Computed values

Compound, Space group, System, Theory, Result
PtSSe, P-3m1, "sheet, 1 layer", HSE06+D3(BJ), calculated smallest direct gap 2.464 eV
rhombohedral Fe₃Ni, No. 166, -, DFT-r2SCAN, density of states within about 0.4 eV of the Fermi level 0.621 states/eV per atom; spin polarisation near the Fermi level -55.79 %; largest spin moment on one atom 2.868 μB